Simulation summary

corundum (Al2O3), Ga–Ga defect pair (GaAl–GaAl), charge -1, spin 1/2, about C1 symmetry, nucleus: O with 3 Al at 1.81 to 1.92 Å and 1 Ga at 1.98 Å, 1.98 Å from the atom with the most spin by r2SCAN on HSE06 geometries (remark: this charge is never the stable one; in a test radical the isotropic part was over 25% off the all-electron value) => ¹⁷O hyperfine coupling (Axx + Ayy + Azz)/3 -159 MHz, axial component of the ¹⁷O hyperfine tensor, (A∥ − A_iso)/2 -14.9 MHz
ordered Hf0.5Zr0.5O2 in Pc, N–Si defect pair (NO–SiHf), polar orthorhombic phase, Hf and Zr in alternate (001) planes, charge 0, spin 1/2, on the O site with 2 Hf and 1 Zr at a mean 2.11 Å, about C1 symmetry, nucleus: O with 2 Zr at 2.01 to 2.15 Å and 1 Hf at 2.17 Å, 2.91 Å from the atom with the most spin by DD-PBE0 on HSE06 geometries (remark: this charge is never the stable one) => ¹⁷O hyperfine coupling (Axx + Ayy + Azz)/3 -5.90 MHz, axial component of the ¹⁷O hyperfine tensor, (A∥ − A_iso)/2 -2.80 MHz, net unpaired spin inside the atomic Voronoi polyhedron 0.015 electrons
β-Ga2O3, Fe–Zn defect pair (FeGa–ZnGa), charge -1, spin 5/2, on the Ga site with 4 O at a mean 1.84 Å and the Ga site with 6 O at a mean 2.00 Å, about C1 symmetry, nucleus: O with 3 Ga at 1.85 to 2.09 Å and 1 Fe at 2.15 Å, 2.15 Å from the atom with the most spin by PBEsol on HSE06 geometries => ¹⁷O hyperfine coupling (Axx + Ayy + Azz)/3 -10.0 MHz, axial component of the ¹⁷O hyperfine tensor, (A∥ − A_iso)/2 -2.70 MHz, ¹⁷O quadrupole coupling constant -2.64 MHz, net unpaired spin inside the atomic Voronoi polyhedron 0.081 electrons
MgO in Fm-3m, Al on Mg's site next to Ti on Mg's site, charge +1, spin 1, about C2v symmetry, nucleus: O with 5 Mg at 2.05 to 2.11 Å and 1 Ti at 2.17 Å, 2.17 Å from the atom with the most spin, mean of 2 alike by PBEsol on HSE06 geometries => ¹⁷O hyperfine coupling (Axx + Ayy + Azz)/3 -0.07 MHz, axial component of the ¹⁷O hyperfine tensor, (A∥ − A_iso)/2 -1.65 MHz, ¹⁷O quadrupole coupling constant 0.39 MHz, net unpaired spin inside the atomic Voronoi polyhedron 0.051 electrons
HfO2 in Pca21, Ta on Hf's site next to Zr on Hf's site, charge 0, spin 1/2, about C1 symmetry, nucleus: O with 3 Hf at 2.12 to 2.24 Å and 1 Ta at 2.13 Å, 2.13 Å from the atom with the most spin by PBEsol on HSE06 geometries (remark: the electron may be partly the host's own) => ¹⁷O hyperfine coupling (Axx + Ayy + Azz)/3 1.47 MHz, axial component of the ¹⁷O hyperfine tensor, (A∥ − A_iso)/2 -4.08 MHz, ¹⁷O quadrupole coupling constant -1.82 MHz, net unpaired spin inside the atomic Voronoi polyhedron 0.040 electrons
hafnon (HfSiO4), Cu atom occupying a Hf lattice site (CuHf), charge -2, spin 1/2, about C2v symmetry, nucleus: O with 1 Si at 1.61 Å, 1 Cu at 2.11 Å and 1 Hf at 2.17 Å, 2.11 Å from the atom with the most spin, mean of 2 alike by r2SCAN on HSE06 geometries (remark: in a test radical the isotropic part was over 25% off the all-electron value) => ¹⁷O hyperfine coupling (Axx + Ayy + Azz)/3 -36.5 MHz, axial component of the ¹⁷O hyperfine tensor, (A∥ − A_iso)/2 -6.83 MHz
baddeleyite (ZrO2), Mg–Ti defect pair (MgZr–TiZr), charge -1, spin 1/2, about C1 symmetry, nucleus: O with 1 Mg at 2.17 Å and 2 Zr at 2.21 to 2.26 Å, with the most spin by DFT-HSE06 (remark: this charge is never the stable one) => ¹⁷O hyperfine coupling (Axx + Ayy + Azz)/3 -44.1 MHz, axial component of the ¹⁷O hyperfine tensor, (A∥ − A_iso)/2 -127 MHz, ¹⁷O quadrupole coupling constant -15.0 MHz, EFG asymmetry parameter η 0.08, net unpaired spin inside the atomic Voronoi polyhedron 0.868 electrons, s contribution to the site's PAW-sphere spin magnetisation 0.012 electrons
C-type Y2O3, H–O defect pair (H_i–O_i), charge 0, spin 1/2, about C1 symmetry, nucleus: O with 1 O at 2.23 Å and 4 Y at 2.25 to 2.35 Å, 2.23 Å from the atom with the most spin by PBEsol on HSE06 geometries (remark: this charge is never the stable one) => ¹⁷O hyperfine coupling (Axx + Ayy + Azz)/3 -46.6 MHz, axial component of the ¹⁷O hyperfine tensor, (A∥ − A_iso)/2 -51.2 MHz, ¹⁷O quadrupole coupling constant -4.87 MHz, net unpaired spin inside the atomic Voronoi polyhedron 0.334 electrons
monoclinic InGaZnO4 in P2/m, Li–F defect pair (Li_Zn–F_i), Ga and Zn ordered in rows, charge -1, spin 1/2, about C1 symmetry, nucleus: O with 2 Ga at 1.82 to 2.14 Å and 1 Zn at 2.12 Å, with the most spin by PBEsol on HSE06 geometries => ¹⁷O hyperfine coupling (Axx + Ayy + Azz)/3 -23.6 MHz, axial component of the ¹⁷O hyperfine tensor, (A∥ − A_iso)/2 -85.1 MHz, ¹⁷O quadrupole coupling constant -7.16 MHz, net unpaired spin inside the atomic Voronoi polyhedron 0.538 electrons
tetragonal SrTiO3 in I4/mcm, Ir on Ti's site, charge 0, spin 1/2, about C1 symmetry, nucleus: O with 1 Ti at 1.94 Å, 1 Ir at 1.97 Å and 2 Sr at 2.67 to 2.70 Å, 1.97 Å from the atom with the most spin, mean of 2 alike by r2SCAN on HSE06 geometries (remark: some of the distortion may be the host's own; in a test radical the isotropic part was over 25% off the all-electron value) => ¹⁷O hyperfine coupling (Axx + Ayy + Azz)/3 -8.74 MHz, axial component of the ¹⁷O hyperfine tensor, (A∥ − A_iso)/2 -11.5 MHz
bixbyite In2O3, Zn–Zr defect pair (ZnIn–ZrIn), charge +1, spin 1/2, on the In site with 6 O at a mean 2.19 Å and the In site with 6 O at a mean 2.19 Å, about C1 symmetry, nucleus: O with 3 In at 2.17 to 2.27 Å, with the most spin by PBEsol on HSE06 geometries => ¹⁷O hyperfine coupling (Axx + Ayy + Azz)/3 -23.6 MHz, axial component of the ¹⁷O hyperfine tensor, (A∥ − A_iso)/2 -84.0 MHz, ¹⁷O quadrupole coupling constant -7.37 MHz, net unpaired spin inside the atomic Voronoi polyhedron 0.572 electrons
orthorhombic Si2N2O in Cmc21, Cr atom occupying a Si lattice site (CrSi), charge 0, spin 1, about C1 symmetry, nucleus: O with 1 Si at 1.63 Å and 1 Cr at 1.73 Å, 1.73 Å from the atom with the most spin by r2SCAN on HSE06 geometries (remark: in a test radical the isotropic part was over 25% off the all-electron value) => ¹⁷O hyperfine coupling (Axx + Ayy + Azz)/3 1.69 MHz, axial component of the ¹⁷O hyperfine tensor, (A∥ − A_iso)/2 2.16 MHz